Relaxed structures from a DFT study of Zn on Zr's site in HfZrO4 (P21)

They can include metastable forms and reference structures, such as a clean host or a free molecule. Learned potentials proposed many of the starting structures, and made any amorphous part.

A periodic cell (Hf32O128ZnZr31, charge +1, atomic moments summing to 0.9 μB), relaxed in r2SCAN:
192
Lattice="10.1016 -10.1551 -0.0009 -10.1016 -10.1551 0.0009 -10.097 0 -10.5312" pbc="T T T"
Hf -13.943 -15.275 -10.355
Hf -3.866 -10.158 -10.36
Hf -8.922 -10.133 -10.365
Hf -13.974 -5.07 -10.353
Hf -8.918 -5.061 -10.353
Hf -8.968 -15.196 -10.336
Hf -13.946 -10.163 -10.34
O -12.929 -11.956 -9.837
O -2.879 -11.98 -9.839
O -7.888 -11.914 -9.828
O -12.952 -6.892 -9.823
O -2.873 -6.908 -9.842
O -7.882 -6.841 -9.822
O -7.827 -1.591 -9.757
O -7.849 -17.035 -9.748
O -10.184 -19.016 -9.335
O -5.248 -13.966 -9.329
O -10.291 -13.91 -9.326
O -15.404 -8.935 -9.273
O -10.293 -8.861 -9.332
O -5.243 -8.891 -9.339
O -10.269 -3.78 -9.31
O -5.205 -3.842 -9.348
O -10.34 -16.444 -9.177
O -0.217 -11.422 -9.195
O -5.213 -16.511 -9.136
O -15.29 -11.491 -9.14
O -10.275 -11.388 -9.136
O -5.226 -11.424 -9.11
O -5.232 -6.356 -9.108
O -10.276 -6.325 -9.112
O -17.997 -10.572 -8.842
O -12.972 -14.556 -8.61
O -7.95 -14.482 -8.628
O -2.885 -14.532 -8.605
O -13.004 -9.448 -8.602
O -7.935 -9.424 -8.617
O -2.863 -9.441 -8.619
O -7.923 -4.306 -8.619
Zr -13.902 -12.761 -8.055
Zr -8.923 -12.653 -8.065
Zr -3.856 -12.685 -8.051
Zr -13.963 -7.606 -8.058
Zr -8.912 -7.594 -8.058
Zr -3.868 -7.617 -8.051
Zn -9.074 -17.628 -7.96
Zr -8.947 -2.502 -8.005
Zr -6.27 -15.227 -7.76
Zr -1.14 -10.102 -7.751
Zr -11.243 -15.239 -7.72
Zr -11.271 -10.129 -7.728
Zr -6.236 -10.148 -7.734
Zr -11.281 -5.057 -7.724
Zr -6.24 -5.062 -7.725
Zr -16.175 -10.283 -7.644
O -7.283 -17.062 -7.31
O -12.241 -11.972 -7.194
O -7.21 -11.975 -7.177
O -2.131 -11.985 -7.2
O -12.273 -6.892 -7.178
O -7.216 -6.897 -7.171
O -2.178 -6.907 -7.187
O -7.114 -2.012 -7.17
O -4.874 -13.976 -6.676
O -9.907 -13.928 -6.668
O -9.917 -8.862 -6.673
O -4.873 -8.891 -6.662
O 0.201 -8.856 -6.668
O -9.904 -3.784 -6.654
O -4.861 -3.825 -6.661
O -14.92 -8.9 -6.638
O -4.909 -16.518 -6.474
O -14.917 -11.442 -6.454
O -9.898 -11.394 -6.465
O -4.85 -11.428 -6.455
O 0.218 -11.406 -6.488
O -4.856 -6.353 -6.446
O -9.911 -6.325 -6.449
O 0.09 -6.267 -6.38
O 2.833 -9.462 -6.131
O -7.254 -14.498 -5.979
O -2.202 -14.479 -5.963
O -12.287 -9.407 -5.958
O -7.256 -9.403 -5.958
O -2.197 -9.423 -5.974
O -2.225 -4.287 -5.971
O -7.236 -4.402 -5.923
Hf -6.248 -17.805 -5.486
Hf -11.269 -12.683 -5.435
Hf -6.222 -12.699 -5.442
Hf -1.178 -12.678 -5.441
Hf -11.273 -7.604 -5.431
Hf -6.221 -7.608 -5.425
Hf -1.17 -7.616 -5.442
Hf -6.238 -2.59 -5.399
Hf -8.937 -15.226 -5.11
Hf -3.892 -15.236 -5.111
Hf -13.957 -10.136 -5.07
Hf -8.924 -10.143 -5.091
Hf -3.882 -10.141 -5.101
Hf 1.154 -10.113 -5.119
Hf -8.932 -5.076 -5.071
Hf -3.865 -5.082 -5.089
O -2.858 -17.026 -4.569
O -2.853 -11.947 -4.575
O 2.197 -11.945 -4.579
O 2.201 -6.889 -4.629
O -7.883 -11.946 -4.54
O -7.898 -6.877 -4.523
O -2.845 -6.869 -4.549
O -2.825 -1.759 -4.544
O -5.239 -13.954 -4.073
O -0.2 -13.946 -4.06
O -10.294 -8.873 -4.076
O -5.252 -8.88 -4.052
O -0.203 -8.87 -4.057
O 4.825 -8.869 -4.088
O -0.19 -3.797 -4.065
O -5.232 -3.821 -4.044
O -5.244 -16.487 -3.872
O -10.27 -11.419 -3.864
O -5.241 -11.416 -3.851
O -0.183 -11.399 -3.893
O 4.878 -11.42 -3.865
O -0.189 -16.492 -3.849
O -5.245 -6.353 -3.837
O -0.152 -6.337 -3.814
O -2.899 -14.527 -3.352
O 2.183 -9.421 -3.411
O -2.917 -19.568 -3.338
O -7.936 -14.517 -3.343
O 2.16 -14.51 -3.333
O -2.901 -9.45 -3.341
O -7.946 -9.443 -3.316
O -2.881 -4.364 -3.335
Zr -3.883 -17.727 -2.795
Zr -8.91 -12.692 -2.806
Zr -3.841 -12.674 -2.831
Zr 1.184 -12.668 -2.809
Zr -8.921 -7.59 -2.799
Zr -3.86 -7.604 -2.797
Zr 1.187 -7.602 -2.796
Zr -3.874 -2.537 -2.793
Zr -6.24 -15.221 -2.481
Zr -1.192 -15.211 -2.458
Zr -11.334 -10.158 -2.507
Zr -6.242 -10.148 -2.454
Zr -1.179 -10.133 -2.477
Zr 3.869 -10.142 -2.474
Zr -1.174 -5.066 -2.46
Zr -6.239 -5.059 -2.437
O -2.171 -17.037 -1.902
O -2.135 -11.99 -1.944
O 2.892 -11.976 -1.927
O -2.152 -6.911 -1.916
O 2.885 -6.875 -1.928
O -2.172 -1.831 -1.918
O -7.229 -11.953 -1.832
O -7.234 -6.885 -1.83
O -9.985 -8.859 -1.456
O 0.183 -13.952 -1.395
O -4.86 -13.945 -1.41
O -4.886 -8.889 -1.369
O 0.182 -8.87 -1.412
O 5.233 -8.871 -1.415
O -4.87 -3.803 -1.389
O 0.183 -3.796 -1.394
O -4.874 -16.482 -1.199
O 0.221 -16.503 -1.191
O -9.926 -11.429 -1.24
O -4.811 -11.419 -1.214
O 0.208 -11.403 -1.214
O 5.235 -11.412 -1.196
O -4.836 -6.343 -1.2
O 0.199 -6.335 -1.175
O -2.2 -14.479 -0.698
O 2.836 -14.476 -0.691
O -7.317 -9.35 -0.662
O -2.199 -9.418 -0.698
O 2.834 -9.382 -0.731
O 7.923 -9.441 -0.687
O -2.194 -4.348 -0.681
O 2.84 -4.258 -0.692
Hf -6.073 -12.729 -0.212
Hf -1.157 -12.671 -0.182
Hf 3.871 -12.687 -0.159
Hf -6.164 -7.627 -0.157
Hf -1.17 -7.601 -0.169
Hf 3.88 -7.612 -0.163
Hf -1.198 -2.543 -0.159
Hf -1.163 -17.743 -0.137
Hf -9.086 -10.081 0

A periodic cell (Hf32O128ZnZr31, charge -2), relaxed in r2SCAN with forces of up to 0.13 eV/Å left:
192
Lattice="10.1016 -10.1551 -0.0009 -10.1016 -10.1551 0.0009 -10.097 0 -10.5312" pbc="T T T"
Hf -13.975 -10.148 -10.359
Hf -8.921 -10.138 -10.362
Hf -3.863 -10.148 -10.355
Hf -13.976 -5.068 -10.353
Hf -8.916 -5.067 -10.355
Hf -8.91 -15.267 -10.314
Hf -13.958 -15.232 -10.347
Hf -19.027 -10.134 -10.329
O -7.906 -1.839 -9.85
O -7.821 -16.944 -9.845
O -12.939 -11.952 -9.833
O -2.849 -11.954 -9.837
O -7.887 -11.918 -9.835
O -12.93 -6.866 -9.82
O -7.891 -6.873 -9.827
O -2.853 -6.885 -9.838
O -0.247 -8.94 -9.365
O -5.232 -13.955 -9.348
O -10.284 -13.94 -9.327
O -15.336 -8.874 -9.332
O -10.289 -8.867 -9.324
O -5.249 -8.881 -9.334
O -10.29 -3.806 -9.33
O -5.236 -3.804 -9.332
O -10.296 -16.494 -9.157
O -5.185 -16.491 -9.108
O -15.321 -11.424 -9.127
O -10.279 -11.4 -9.131
O -5.226 -11.419 -9.118
O -0.179 -11.438 -9.122
O -10.27 -6.335 -9.115
O -5.228 -6.342 -9.123
O -7.93 -19.711 -8.621
O -12.978 -14.533 -8.602
O -7.922 -14.455 -8.611
O -2.88 -14.517 -8.605
O -2.897 -9.451 -8.6
O -12.985 -9.443 -8.61
O -7.94 -9.436 -8.604
O -7.941 -4.379 -8.598
Zr -13.95 -12.694 -8.061
Zr -8.919 -12.663 -8.067
Zr -3.862 -12.686 -8.054
Zr -8.909 -7.596 -8.058
Zr -3.856 -7.61 -8.065
Zr -8.907 -2.519 -8.068
Zn -8.823 -17.84 -8.048
Zr -13.962 -7.604 -8.049
Zr -11.225 -15.267 -7.744
Zr -6.287 -15.281 -7.727
Zr -16.35 -10.143 -7.739
Zr -11.28 -10.13 -7.727
Zr -6.227 -10.142 -7.732
Zr -1.128 -10.085 -7.738
Zr -11.279 -5.057 -7.729
Zr -6.223 -5.062 -7.73
O -7.205 -17.042 -7.154
O -12.254 -11.961 -7.19
O -7.213 -11.959 -7.179
O -2.15 -11.976 -7.193
O -12.245 -6.9 -7.185
O -7.199 -6.905 -7.186
O -2.175 -6.914 -7.187
O -7.187 -1.857 -7.196
O -4.883 -13.968 -6.677
O -9.911 -13.924 -6.677
O -14.962 -8.88 -6.669
O -9.915 -8.866 -6.664
O -4.871 -8.877 -6.667
O -9.915 -3.792 -6.67
O -4.869 -3.802 -6.671
O 0.203 -8.841 -6.644
O -4.834 -16.503 -6.452
O -14.942 -11.424 -6.457
O -9.907 -11.395 -6.461
O -4.85 -11.415 -6.459
O 0.209 -11.401 -6.474
O -9.898 -6.329 -6.461
O -4.855 -6.337 -6.458
O 0.089 -6.25 -6.358
O -7.26 -14.471 -5.953
O -2.2 -14.479 -5.966
O -12.302 -9.395 -5.964
O -7.251 -9.399 -5.964
O -2.196 -9.412 -5.972
O -7.245 -4.338 -5.962
O -2.211 -4.301 -5.97
O 2.88 -9.438 -5.949
Hf -6.252 -17.763 -5.465
Hf -1.17 -12.669 -5.451
Hf -11.274 -12.688 -5.442
Hf -6.223 -12.69 -5.442
Hf -11.269 -7.599 -5.429
Hf -6.217 -7.603 -5.427
Hf -1.148 -7.602 -5.443
Hf -6.222 -2.526 -5.433
Hf -8.937 -15.228 -5.093
Hf -3.882 -15.221 -5.099
Hf -13.986 -10.139 -5.096
Hf -8.924 -10.144 -5.089
Hf -3.865 -10.144 -5.101
Hf 1.162 -10.108 -5.12
Hf -8.925 -5.06 -5.093
Hf -3.859 -5.068 -5.1
O -2.838 -17.016 -4.559
O -7.895 -11.941 -4.561
O -2.846 -11.946 -4.566
O 2.199 -11.946 -4.576
O -7.899 -6.865 -4.571
O -2.841 -6.86 -4.557
O -2.842 -1.784 -4.562
O 2.198 -6.867 -4.544
O -5.241 -13.945 -4.066
O -0.194 -13.943 -4.075
O -10.292 -8.868 -4.065
O -5.24 -8.872 -4.067
O 4.861 -8.868 -4.064
O -5.237 -3.795 -4.069
O -0.195 -3.792 -4.063
O -0.2 -8.863 -4.046
O -5.223 -16.487 -3.856
O -0.174 -16.486 -3.865
O -10.278 -11.407 -3.857
O -5.225 -11.411 -3.858
O -0.181 -11.404 -3.872
O 4.873 -11.41 -3.861
O -5.229 -6.332 -3.858
O -0.169 -6.335 -3.804
O -2.886 -19.592 -3.347
O -7.941 -14.508 -3.322
O -2.889 -14.516 -3.342
O 2.161 -14.514 -3.349
O -7.939 -9.438 -3.343
O -2.89 -9.442 -3.343
O 2.156 -9.438 -3.344
O -2.889 -4.359 -3.336
Zr -3.857 -17.754 -2.79
Zr -8.916 -12.67 -2.792
Zr -3.862 -12.677 -2.797
Zr 1.187 -12.671 -2.804
Zr -8.914 -7.593 -2.79
Zr -3.866 -7.594 -2.798
Zr 1.189 -7.598 -2.783
Zr -3.864 -2.516 -2.798
Zr -6.23 -15.216 -2.47
Zr -1.177 -15.218 -2.462
Zr -11.283 -10.132 -2.452
Zr -6.229 -10.133 -2.46
Zr -1.178 -10.132 -2.468
Zr 3.869 -10.131 -2.475
Zr -6.235 -5.056 -2.458
Zr -1.181 -5.058 -2.458
O -2.148 -17.052 -1.914
O -7.199 -11.98 -1.923
O -2.151 -11.976 -1.925
O 2.896 -11.972 -1.929
O -7.192 -6.907 -1.944
O -2.159 -6.901 -1.91
O 2.9 -6.896 -1.913
O -2.153 -1.828 -1.921
O -4.865 -13.954 -1.404
O 0.174 -13.946 -1.414
O -9.918 -8.865 -1.402
O -4.855 -8.883 -1.41
O 0.182 -8.874 -1.392
O 5.229 -8.872 -1.403
O -4.862 -3.795 -1.41
O 0.187 -3.796 -1.397
O -4.849 -16.487 -1.193
O 0.218 -16.485 -1.211
O -9.905 -11.41 -1.194
O -4.851 -11.414 -1.197
O 0.2 -11.407 -1.201
O 5.244 -11.411 -1.195
O -4.856 -6.333 -1.189
O 0.196 -6.334 -1.175
O -2.2 -14.482 -0.699
O 2.842 -14.469 -0.713
O -7.255 -9.393 -0.707
O -2.198 -9.409 -0.695
O 2.847 -9.395 -0.704
O 7.888 -9.41 -0.711
O -2.196 -4.329 -0.69
O 2.862 -4.339 -0.69
Hf -6.218 -12.689 -0.167
Hf -1.16 -12.692 -0.17
Hf 3.876 -12.693 -0.167
Hf -6.239 -7.602 -0.15
Hf -1.173 -7.606 -0.161
Hf 3.888 -7.603 -0.169
Hf -1.168 -2.525 -0.161
Hf -1.129 -17.751 -0.128

A periodic cell (Hf16O64ZnZr15), relaxed in r2SCAN with forces of up to 0.37 eV/Å left:
96
Lattice="-0.0046 0 10.5321 10.0993 0 5.2652 -0.0023 10.1551 5.266" pbc="T T T"
Zn 1.117 2.712 2.562
O 2.856 3.277 3.389
O 0.207 1.315 3.857
O 5.289 1.266 3.923
O 0.193 6.396 3.874
O 0.092 3.903 4.155
O 2.833 0.7 4.422
O 7.935 0.703 4.589
O 2.833 5.896 4.588
Hf 3.841 2.537 5.07
Hf 1.148 0.058 5.415
Hf 1.163 5.1 5.438
Hf 6.246 0.019 5.484
O 7.206 3.232 5.966
O 2.19 3.299 5.976
O 2.264 8.554 6.028
O 4.823 1.256 6.484
O 9.991 1.284 6.463
O 4.882 6.316 6.454
O 4.845 3.801 6.682
O 2.204 9.736 6.958
O 2.164 0.739 7.145
O 7.225 0.718 7.2
O 2.165 5.847 7.188
O 7.215 5.752 7.189
Zr 1.178 2.583 7.726
Zr 6.269 7.553 7.731
Zr 6.197 2.548 7.758
Zr 1.151 7.648 7.799
Zr 8.971 0.058 8.05
Zr 3.845 0.013 8.072
Zr 3.843 5.093 8.082
Zr 8.952 5.078 8.078
Zr 4.022 10.038 8.167
O 2.873 3.265 8.621
O 7.898 3.252 8.617
O 2.981 8.145 8.636
O 7.942 8.319 8.587
O 0.117 1.312 9.07
O 5.239 6.329 9.136
O 0.19 6.37 9.144
O 5.198 1.253 9.161
O 0.193 3.82 9.338
O 0.22 8.915 9.316
O 5.225 3.798 9.352
O 5.277 8.871 9.352
O 7.898 0.726 9.828
O 2.763 0.796 9.84
O 7.883 5.843 9.838
O 2.859 5.756 9.882
Hf 8.922 2.555 10.344
Hf 3.825 2.562 10.403
Hf 3.867 7.559 10.412
Hf 8.909 7.616 10.359
Hf 1.004 0.079 10.533
Hf 6.212 0.016 10.7
Hf 6.224 5.06 10.7
Hf 1.165 5.03 10.76
O 7.227 8.344 11.223
O 2.213 8.398 11.243
O 2.201 3.29 11.279
O 7.242 3.26 11.254
O 9.877 1.296 11.727
O 4.878 6.32 11.742
O 9.919 6.379 11.746
O 4.753 1.233 11.794
O 9.884 8.889 11.867
O 4.871 3.797 11.954
O 9.914 3.833 11.972
O 4.863 8.877 11.963
O 7.148 0.709 12.459
O 2.162 5.844 12.465
O 7.223 5.775 12.456
Zr 6.219 2.564 13.019
Zr 6.269 7.613 12.986
Zr 1.175 7.652 12.971
Zr 8.861 0.019 13.286
Zr 3.802 5.026 13.34
Zr 8.921 5.093 13.35
O 7.912 3.267 13.914
O 7.982 8.318 13.854
O 2.861 8.36 13.962
O 5.232 6.336 14.393
O 0.162 8.907 14.541
O 5.213 3.802 14.612
O 5.287 8.882 14.579
O 7.897 5.828 15.116
Hf 4.015 7.573 15.577
Hf 8.925 7.632 15.625
Hf 8.931 2.571 15.672
Hf 6.236 5.03 15.974
O 7.256 8.369 16.492
O 9.91 6.389 17.015
O 9.82 3.856 17.164
O 4.889 8.83 17.183
O 9.911 8.926 17.163

A periodic cell (Hf16O64ZnZr15, charge +2), relaxed in r2SCAN with forces of up to 0.43 eV/Å left:
96
Lattice="-0.0046 0 10.5321 10.0993 0 5.2652 -0.0023 10.1551 5.266" pbc="T T T"
Zn 0.94 2.386 2.447
Zr 3.861 0.064 2.744
O 3.743 3.452 3.811
O 0.173 6.37 3.82
O 5.205 1.245 3.907
O 0.163 1.258 3.885
O 0.236 3.841 4.081
O 2.751 0.739 4.445
O 7.917 0.784 4.536
Hf 1.16 5.145 5.397
Hf 3.646 2.209 5.479
O 7.269 3.32 5.978
O 2.284 8.516 6.011
O 2.17 3.431 6.103
O 9.842 1.221 6.424
O 4.969 1.192 6.544
O 4.865 6.336 6.46
O 4.829 3.754 6.714
O 2.39 1.03 6.978
O 2.209 5.889 7.122
O 7.245 0.726 7.179
O 7.222 5.764 7.187
Zr 6.279 2.546 7.741
Zr 0.996 2.597 7.671
Zr 1.223 7.646 7.729
Zr 6.257 7.635 7.761
Zr 8.937 0.018 8.035
Zr 9.001 5.043 8.026
Zr 3.897 5.169 8.042
O 7.985 3.257 8.585
O 7.968 8.345 8.617
O 2.882 8.445 8.605
O 2.679 3.381 8.854
O 0.224 1.302 9.127
O 5.272 1.254 9.132
O 5.232 6.345 9.108
O 0.139 6.379 9.096
O 0.096 3.87 9.242
O 5.201 3.785 9.313
O 0.199 8.879 9.332
O 5.276 8.878 9.319
O 2.879 0.728 9.721
O 2.783 5.984 9.72
O 7.919 0.742 9.824
O 7.903 5.813 9.805
Hf 8.939 2.557 10.31
O 2.329 3.447 10.309
Hf 8.952 7.619 10.345
Hf 3.871 7.676 10.328
Hf 4.055 2.36 10.416
Hf 1.09 5.202 10.581
Hf 1.2 0.072 10.719
Hf 6.231 5.051 10.659
Hf 6.285 10.139 10.669
Hf 1.103 10.152 10.656
O 7.198 3.24 11.196
O 7.307 8.374 11.235
O 2.234 8.456 11.265
O 4.99 1.186 11.727
O 4.856 6.358 11.674
O 9.911 6.369 11.716
O 9.924 1.29 11.756
O 4.766 3.755 11.935
O 9.806 3.834 11.888
O 4.9 8.865 11.915
O 9.992 8.901 11.942
O 2.359 1.148 12.26
O 2.161 5.759 12.342
O 7.153 5.778 12.421
O 7.265 0.678 12.454
Zr 6.26 2.48 12.984
Zr 1.191 7.634 12.994
Zr 6.259 7.637 12.975
Zr 3.89 5.271 13.238
Zr 8.85 5.124 13.298
Zr 3.903 10.12 13.328
O 2.91 8.327 13.849
O 7.846 3.306 13.905
O 7.936 8.338 13.874
O 5.241 6.368 14.391
O 5.209 3.771 14.495
O 0.241 8.912 14.605
O 5.251 8.887 14.592
O 2.788 5.927 15.002
O 7.872 5.843 15.088
Hf 8.941 2.567 15.64
Hf 3.878 7.646 15.642
Hf 8.917 7.637 15.607
Hf 6.257 5.091 16.03
Hf 6.318 10.079 15.958
O 7.266 8.321 16.513
O 9.883 6.385 16.982
O 10.09 3.808 17.103
O 4.897 8.864 17.216
O 9.942 8.913 17.205
Zr 8.937 10.152 18.628

A periodic cell (Hf16O64ZnZr15, charge +2), relaxed in HSE06 with forces of up to 0.16 eV/Å left:
96
Lattice="-0.0046 0 10.5321 10.0993 0 5.2652 -0.0023 10.1551 5.266" pbc="T T T"
O 2.339 0.946 1.864
Zn 0.627 2.63 2.65
O 0.172 6.386 3.832
O 0.148 1.262 3.937
O 5.29 1.264 3.872
O 0.068 3.902 4.169
O 2.9 0.719 4.54
O 2.826 5.786 4.475
O 7.949 0.739 4.563
Hf 3.907 2.433 5.18
Hf 1.17 0.042 5.419
Hf 1.154 5.105 5.435
O 2.218 3.295 5.912
O 7.218 3.265 5.933
O 2.234 8.472 6.013
O 4.857 6.314 6.447
O 4.897 1.249 6.481
O 9.916 1.278 6.47
O 4.851 3.777 6.693
O 7.237 0.724 7.191
O 2.224 0.788 7.164
O 7.201 5.752 7.167
O 2.196 5.851 7.162
Zr 1.188 2.569 7.737
Zr 6.286 2.556 7.705
Zr 6.268 7.557 7.747
Zr 1.191 7.653 7.714
Zr 8.943 0.04 8.074
Zr 3.854 5.082 8.071
Zr 8.925 5.092 8.059
Zr 4.016 10.099 8.127
O 7.983 3.237 8.561
O 2.869 8.395 8.62
O 7.927 8.363 8.603
O 2.822 3.316 8.803
O 0.196 1.313 9.113
O 5.242 1.259 9.101
O 5.184 6.341 9.115
O 0.141 6.393 9.108
O 0.198 3.844 9.33
O 5.309 3.804 9.267
O 0.199 8.905 9.307
O 5.254 8.874 9.355
O 7.888 0.749 9.832
O 2.843 0.787 9.822
O 2.807 5.838 9.813
O 7.87 5.863 9.78
Hf 4.064 2.448 10.269
Hf 8.922 7.631 10.345
Hf 8.907 2.537 10.411
Hf 3.839 7.621 10.366
Hf 1.123 0.031 10.65
Hf 1.022 5.254 10.634
Hf 6.221 5.103 10.675
Hf 6.294 10.138 10.72
O 7.212 3.315 11.239
O 7.255 8.347 11.255
O 2.184 8.372 11.25
O 4.94 1.221 11.741
O 4.839 6.353 11.74
O 9.899 6.378 11.735
O 9.934 1.311 11.777
O 4.784 3.801 11.865
O 9.949 8.919 11.943
O 9.936 3.828 11.997
O 4.875 8.877 11.969
O 2.6 2.303 12.09
O 2.142 5.781 12.369
O 7.197 5.808 12.434
O 7.257 0.77 12.456
Zr 6.224 2.551 12.98
Zr 6.234 7.632 13.013
Zr 1.161 7.652 12.987
Zr 3.861 5.156 13.241
Zr 8.919 0.032 13.323
O 2.65 3.041 13.315
Zr 8.876 5.096 13.316
Zr 3.849 10.118 13.328
O 7.879 3.3 13.888
O 2.854 8.337 13.886
O 7.901 8.391 13.883
O 5.215 6.344 14.36
O 5.026 3.791 14.546
O 0.189 8.921 14.581
O 5.203 8.878 14.629
O 7.879 5.843 15.077
Hf 8.944 2.558 15.636
Hf 3.855 7.596 15.645
Hf 8.892 7.677 15.601
Hf 6.191 5.051 15.934
Hf 6.269 10.099 15.982
O 7.25 8.35 16.536
O 9.858 6.439 17.001
O 9.982 3.898 17.115
O 9.927 8.94 17.199
O 4.905 8.833 17.256

A periodic cell (Hf16O64ZnZr15, charge +1, net moment 1 μB), relaxed in HSE06 with forces of up to 0.14 eV/Å left:
96
Lattice="-0.0046 0 10.5321 10.0993 0 5.2652 -0.0023 10.1551 5.266" pbc="T T T"
Zn 0.998 2.687 2.621
O 2.801 3.292 3.224
O 0.179 1.294 3.864
O 5.286 1.258 3.894
O 0.191 6.391 3.863
O 0.064 3.902 4.171
O 2.833 0.712 4.397
O 7.95 0.706 4.581
O 2.843 5.873 4.559
Hf 3.846 2.504 5.063
Hf 1.152 0.05 5.417
Hf 1.165 5.1 5.442
Hf 6.259 0.009 5.474
O 7.198 3.236 5.965
O 2.196 3.288 5.954
O 2.27 8.569 6.068
O 4.832 1.262 6.465
O 10.01 1.294 6.472
O 4.89 6.312 6.462
O 4.841 3.795 6.697
O 2.227 9.732 6.934
O 2.19 0.763 7.142
O 7.239 0.735 7.191
O 7.226 5.765 7.188
O 2.189 5.864 7.186
Zr 6.217 2.549 7.734
Zr 1.184 2.571 7.728
Zr 6.271 7.542 7.744
Zr 1.15 7.646 7.799
Zr 8.965 0.047 8.046
Zr 3.843 5.092 8.085
Zr 8.94 5.075 8.089
Zr 4.024 10.022 8.164
O 7.895 3.258 8.609
O 7.925 8.338 8.593
O 2.843 3.286 8.685
O 2.954 8.165 8.651
O 0.125 1.313 9.063
O 5.203 1.251 9.137
O 5.224 6.323 9.131
O 0.191 6.364 9.146
O 5.252 3.795 9.322
O 0.214 8.907 9.301
O 5.258 8.87 9.348
O 0.207 3.812 9.368
O 7.899 0.716 9.82
O 2.776 0.81 9.829
O 7.885 5.846 9.826
O 2.854 5.75 9.879
Hf 3.944 2.516 10.351
Hf 8.908 2.538 10.359
Hf 3.852 7.558 10.414
Hf 8.91 7.619 10.363
Hf 1.014 0.082 10.533
Hf 6.232 5.067 10.704
Hf 1.113 5.114 10.75
O 7.218 8.338 11.238
O 7.23 3.263 11.264
O 2.201 8.397 11.261
O 2.229 3.228 11.368
O 9.898 1.297 11.741
O 4.79 1.217 11.791
O 4.877 6.317 11.763
O 9.929 6.38 11.76
O 4.865 3.787 11.935
O 9.889 8.89 11.88
O 9.935 3.83 12.008
O 4.865 8.878 11.978
O 2.167 5.86 12.443
O 7.181 0.735 12.459
O 7.24 5.793 12.459
Zr 6.223 2.559 13.014
Zr 6.265 7.615 12.99
Zr 1.169 7.659 12.983
Zr 8.868 0.016 13.292
Zr 3.815 5.058 13.313
Zr 3.839 10.149 13.327
Zr 8.914 5.086 13.351
O 7.898 3.287 13.915
O 7.956 8.342 13.859
O 2.842 8.38 13.963
O 5.233 6.339 14.385
O 0.159 8.908 14.538
O 5.161 3.799 14.591
O 5.266 8.879 14.582
O 7.907 5.823 15.109
Hf 4.006 7.565 15.584
Hf 8.908 7.642 15.62
Hf 8.93 2.567 15.676
Hf 6.23 5.03 15.973
Hf 6.232 10.142 15.976
O 7.248 8.359 16.511
O 9.907 6.41 17.024
O 9.847 3.873 17.182
O 4.899 8.815 17.208
O 9.91 8.93 17.175

A periodic cell (Hf16O64ZnZr15), relaxed in HSE06 with forces of up to 0.22 eV/Å left:
96
Lattice="-0.0046 0 10.5321 10.0993 0 5.2652 -0.0023 10.1551 5.266" pbc="T T T"
O 2.173 0.511 1.911
Zn 0.902 2.375 2.529
O 0.196 6.385 3.841
O 0.139 1.259 3.924
O 5.253 1.272 3.895
O 0.098 3.883 4.155
O 2.846 0.822 4.524
O 2.848 5.76 4.474
O 7.923 0.737 4.561
Hf 3.939 2.438 5.253
Hf 1.162 0.051 5.422
Hf 1.168 5.095 5.426
O 7.187 3.232 5.946
O 2.218 3.283 5.889
O 2.159 8.254 5.933
O 4.897 1.225 6.521
O 9.87 1.238 6.468
O 4.854 6.308 6.46
O 4.872 3.769 6.741
O 7.23 0.697 7.201
O 2.225 0.787 7.168
O 2.181 5.783 7.19
O 7.208 5.757 7.178
Zr 1.188 7.625 7.726
Zr 6.238 7.589 7.748
Zr 6.282 2.525 7.756
Zr 1.188 2.558 7.755
Zr 8.939 0.013 8.077
Zr 3.853 5.082 8.096
Zr 8.958 5.06 8.067
Zr 3.847 10.144 8.069
O 7.946 3.241 8.599
O 2.881 8.313 8.618
O 7.914 8.353 8.612
O 2.861 3.278 8.705
O 0.188 1.308 9.13
O 5.243 1.256 9.137
O 5.219 6.332 9.122
O 0.166 6.361 9.135
O 5.278 3.793 9.337
O 0.195 8.891 9.325
O 0.213 3.822 9.351
O 5.226 8.87 9.352
O 7.889 0.729 9.84
O 2.859 0.771 9.831
O 2.831 5.835 9.819
O 7.907 5.84 9.806
Hf 3.99 2.503 10.345
Hf 8.94 2.543 10.389
Hf 3.846 7.617 10.372
Hf 8.942 7.62 10.355
Hf 1.184 0 10.741
Hf 6.265 5.079 10.706
Hf 1.104 5.154 10.729
Hf 6.264 10.119 10.699
O 7.249 8.336 11.242
O 2.206 8.447 11.242
O 7.269 3.29 11.26
O 2.405 3.457 11.405
O 4.872 6.348 11.735
O 9.902 6.344 11.745
O 4.871 1.259 11.761
O 9.922 1.296 11.781
O 9.913 8.87 11.949
O 4.944 3.822 11.954
O 9.952 3.814 12.007
O 4.883 8.874 11.975
O 2.196 5.962 12.382
O 7.224 0.738 12.466
O 7.236 5.813 12.456
O 2.566 3.368 12.855
Zr 6.231 2.529 13.025
Zr 6.249 7.628 13.012
Zr 1.164 7.682 12.992
Zr 3.869 5.167 13.222
Zr 8.914 5.089 13.344
Zr 8.92 0.027 13.353
Zr 3.859 10.13 13.357
O 7.872 3.308 13.92
O 7.922 8.346 13.89
O 2.872 8.355 13.889
O 5.241 6.333 14.367
O 4.964 3.784 14.588
O 0.176 8.918 14.583
O 5.227 8.872 14.617
O 7.888 5.823 15.104
Hf 3.867 7.573 15.63
Hf 8.911 7.641 15.625
Hf 8.95 2.556 15.664
Hf 6.206 5.043 15.968
Hf 6.238 10.123 15.993
O 7.235 8.345 16.524
O 9.895 6.404 17.021
O 9.884 3.858 17.147
O 4.86 8.852 17.228
O 9.909 8.931 17.198
